Calculated properties

corundum-type gallium(III) oxide, C_O, q = -1, 1 unpaired spin, defect density 1e20 cm⁻³, without phonon-carrier scattering; HSE06 (partly with r2SCAN force constants) + T-matrix and Boltzmann transport (remark: the same calculation in r2SCAN missed its lab check on dopants that give free carriers; the defect's scattering is probably a little low; leaves out scattering by the defect's spin or reorientation; the change in the bonds probably reaches beyond the atoms calculated); lattice thermal conductivity at 300 K (perpendicular to c): 13.5 W/(m K); lattice thermal conductivity at 300 K (along c): 14.8 W/(m K)
indium gallium zinc oxide (R3m), Br_O, ordered cell, site: O (nearest neighbors 1 Ga, 3 Zn), charge state: +1, carrier scattering excluded, directional avg.; r2SCAN + T-matrix and Boltzmann transport (remark: this method missed its lab check on dopants that give free carriers; the defect's scattering is probably a little low; the real, disordered material conducts heat much less well); lattice thermal conductivity at 300 K (1e17 defects/cm³): 24.0 W/(m K); lattice thermal conductivity at 300 K (1e18 defects/cm³): 23.8 W/(m K); lattice thermal conductivity at 300 K (1e19 defects/cm³): 22.8 W/(m K); lattice thermal conductivity at 300 K (1e20 defects/cm³): 18.4 W/(m K); lattice thermal conductivity at 300 K (1e21 defects/cm³): 11.3 W/(m K)